Compound & Case & Functional & Remark & Interlayer spacing (between the lower Ir and the TaN) [Å] & Shortest Ir-N distance (between the lower Ir and the TaN) [Å] & Shortest Ir-Ta distance (between the lower Ir and the TaN) [Å] \\
\hline
fcc Ir(111)/TaN(111)/fcc Ir(111) junction with 7 atomic layers of N-terminated rock-salt TaN & listed from the bottom up, matched at 4:3:4 surface cells, strained by up to 0.7%, each crystal's close-packed rows turned from the last one's by 30° then 30°, the two leads aligned & r²SCAN & an idealized interface; a layer is distorted or partly rebuilt & 2.78 & 3.22 & 2.70 \\